{"formula": "CaTm2Te4", "sg": "P2/m", "xc": "HSE06", "remark": "4f levels left out", "calculated band gap E_g [eV]": 1.28}
{"formula": "tetragonal BeGe2MgP4", "sg": "I-4, tetragonal", "xc": "r2SCAN", "lattice contribution to the thermal conductivity along a at 300 K (Boltzmann transport, r2SCAN functional) [W/(m K)]": 28.52, "lattice thermal conductivity along the b axis at 300 K (BTE, r2SCAN) [W/(m K)]": 28.52, "r2SCAN BTE lattice thermal conductivity along c at 300 K [W/(m K)]": 28.42, "cutoff MFP giving half of the total lattice thermal conductivity at 300 K by the BTE with the r2SCAN meta-GGA [nm]": 230.3, "Tr(κ_L)/3 of the isotopically pure material at 300 K (BTE, r2SCAN functional) [W/(m K)]": 30.88, "relative weight of four-phonon processes in the scattering of heat-conducting phonons at 300 K (r2SCAN Boltzmann transport) [%]": 5.6}
{"formula": "tetragonal SnTeTm2", "sg": "I4_1/amd, tetragonal", "xc": "HSE06", "remark": "4f levels left out", "calculated band gap E_g [eV]": 0.00}
{"formula": "monoclinic CdCu2GeSSe3", "sg": "Cm, monoclinic", "case": "temperature: 300, mass of: Cd, mass: 65.4", "xc": "Boltzmann equation in r²SCAN, with Cd's mass set to 65.4", "off-diagonal share of the phonon thermal conductivity at 300 K from r2SCAN Boltzmann transport with one atomic species assigned a different mass [%]": 2.79, "four-phonon scattering fraction for heat-carrying modes at 300 K from the Boltzmann transport equation with r2SCAN and an altered atomic mass for one element [%]": 14.3, "phonon MFP at 50% κ_L accumulation at 300 K from the r2SCAN BTE with the atomic mass of one element modified [nm]": 150.6, "κ_L along a at 300 K (BTE, r2SCAN, one element's mass modified) [W/(m K)]": 4.34, "κ_L along b at 300 K (r2SCAN, phonon BTE, modified mass for one element) [W/(m K)]": 4.05, "κ_ph ∥ c (300 K, phonon BTE, DFT-r2SCAN, modified mass for one element) [W/(m K)]": 4.00}